hexagonal-diamond germanium, substitutional B impurity, sublattice concentration 1/48 by GGA-PBEsol → calculated highest occupied to lowest unoccupied eigenvalue gap 0.000 eV
AuCoS$_2$ in R$\bar{3}$m, Ni substituting for Co, sublattice concentration 1/7 by r²SCAN → calculated highest occupied to lowest unoccupied eigenvalue gap 0.000 eV
SrCaPt in F$\bar{4}$3m, neutral Pt monovacancy, calculated in a cell of 48 atoms by GGA-PBEsol (remark: doubtful: the moment doesn't fit the electron count, so bands are partly filled on this k-mesh) → calculated highest occupied to lowest unoccupied eigenvalue gap 0.000 eV
NpSeO$_5$, 2D sheet by HISS → calculated highest occupied to lowest unoccupied eigenvalue gap 4.712 eV, maximum spin magnetic moment on a single atom 0.795 μB
BaIn$_2$Ir$_4$Sn$_4$ in I$\bar{4}$2m, Ga substituting for Sn, sublattice concentration 1/12 by GGA-PBEsol → calculated highest occupied to lowest unoccupied eigenvalue gap 0.000 eV
HSbS$_2$ in P$\bar{1}$, neutral H monovacancy, calculated in a cell of 32 atoms by DD-r2SCANH → calculated highest occupied to lowest unoccupied eigenvalue gap 0.974 eV, net spin magnetic moment per cell 1 μB, maximum spin magnetic moment on a single atom 0.189 μB
YSc$_4$AlN$_6$ in Pm, Hf substituting for Sc (site 4 of 4), sublattice concentration 1/16 by r2SCAN+rVV10 → calculated highest occupied to lowest unoccupied eigenvalue gap 0.000 eV
BaWO4 in C2/c, Ca substituting for W, 1 in 4 by r²SCAN → calculated highest occupied to lowest unoccupied eigenvalue gap 1.460 eV
Ga$_5$Al$_3$As$_4$Sb$_4$ in Cm, Sn substituting for Sb (site 1 of 4), sublattice concentration 1/8 by LDA → calculated highest occupied to lowest unoccupied eigenvalue gap 0.000 eV
zinc-blende InAs in F-43m, B substituting for In, 1 in 16 by LDA → calculated highest occupied to lowest unoccupied eigenvalue gap 0.000 eV
Pb$_2$Sn$_2$SeTe$_3$ in R$\bar{3}$m, neutral Se monovacancy, calculated in a cell of 32 atoms by HISS+SOC → calculated highest occupied to lowest unoccupied eigenvalue gap 0.000 eV
In3Ga5As8 in Pm, neutral Ga vacancy (site 5 of 5), 32-atom cell by MS-PBEl → calculated highest occupied to lowest unoccupied eigenvalue gap 0.000 eV
Se in P212121, neutral Li interstitial, 32-atom cell by vdW-DF-cx → calculated highest occupied to lowest unoccupied eigenvalue gap 0.120 eV
SrMg5Bi4 in P-3m1, K substituting for Sr, 1 in 4 by HSE → calculated highest occupied to lowest unoccupied eigenvalue gap 0.000 eV
SnGeTe$_2$ in Fdd2, neutral Sn-on-Ge antisite defect, calculated in a cell of 32 atoms by GGA-PBEsol → calculated highest occupied to lowest unoccupied eigenvalue gap 0.046 eV
AcCuTeO$_6$ in P312, neutral O monovacancy, calculated in a cell of 27 atoms by r2SCAN+D3(BJ)-ATM → calculated highest occupied to lowest unoccupied eigenvalue gap 0.475 eV
wurtzite indium monoantimonide, Cd substituting for In, dopant: Cd, 12.5% by GGA-PBEsol → calculated highest occupied to lowest unoccupied eigenvalue gap 0.000 eV
In$_7$NP$_6$ in Cm, Ge substituting for In (site 3 of 7), sublattice concentration 1/21 by HSE → calculated highest occupied to lowest unoccupied eigenvalue gap 0.000 eV
Zn8AuP15 in P1 by BEEF-vdW → calculated highest occupied to lowest unoccupied eigenvalue gap 0.050 eV
C40 CrSi2 in P6222, Br substituting for Si, 1 in 18 by r2SCAN+rVV10 (remark: doubtful: the moment doesn't fit the electron count, so bands are partly filled on this k-mesh) → calculated highest occupied to lowest unoccupied eigenvalue gap 0.000 eV
W$_2$S$_3$Te in P3m1 by LDA → calculated highest occupied to lowest unoccupied eigenvalue gap 0.000 eV
ZrSiO4 in I41/amd, Rh substituting for Si, 1 in 6 by DD-RSH-CAM → calculated highest occupied to lowest unoccupied eigenvalue gap 4.539 eV, net spin magnetic moment per cell 1 μB, maximum spin magnetic moment on a single atom 0.555 μB
ScO (scandium(II) oxide) in R$\bar{3}$m, Ta substituting for Sc (6-fold site), dopant: Ta, 12.5% by LDA → calculated highest occupied to lowest unoccupied eigenvalue gap 0.000 eV
Ga$_5$Al$_2$P$_3$Sb$_4$ in Cm, Ge substituting for Ga (site 3 of 5), sublattice concentration 1/15 by HSEsol → calculated highest occupied to lowest unoccupied eigenvalue gap 0.000 eV